Calculated properties

[DFT (r2SCAN)] Au2Zn5 in C2/c: reflectance (450 nm) = 67 %, reflectance (550 nm) = 72 %, reflectance (633 nm) = 78 %, reflectance (650 nm) = 79 %
[DFT (r2SCAN)] YNiBi2 in P4/nmm: reflectance (450 nm) = 48 %, reflectance (550 nm) = 56 %, reflectance (633 nm) = 48 %, reflectance (650 nm) = 49 %
[DFT (r2SCAN)] V2Ni9Cu in P4/mmm: reflectance (450 nm) = 69 %, reflectance (550 nm) = 71 %, reflectance (633 nm) = 70 %, reflectance (650 nm) = 70 %
[DFT (r2SCAN)] Sr₂PdZn₂ in Amm2: reflectance (450 nm) = 45 %, reflectance (550 nm) = 61 %, reflectance (633 nm) = 65 %, reflectance (650 nm) = 65 %
[r2SCAN+rVV10] Ca₂CuSb₂ in Cmc2₁: reflectance (450 nm) = 38 %, reflectance (550 nm) = 28 %, reflectance (633 nm) = 22 %, reflectance (650 nm) = 22 %
[DFT (r2SCAN)] YbRh2SiP in I4mm: reflectance (450 nm) = 41 %, reflectance (550 nm) = 47 %, reflectance (633 nm) = 55 %, reflectance (650 nm) = 56 %
[r2SCAN+rVV10] La4ZnSe3 in I4/mmm: reflectance (450 nm) = 19 %, reflectance (550 nm) = 36 %, reflectance (633 nm) = 45 %, reflectance (650 nm) = 46 %
[DFT (r2SCAN)] SrCaZn in P4/nmm: reflectance (450 nm) = 49 %, reflectance (550 nm) = 72 %, reflectance (633 nm) = 75 %, reflectance (650 nm) = 73 %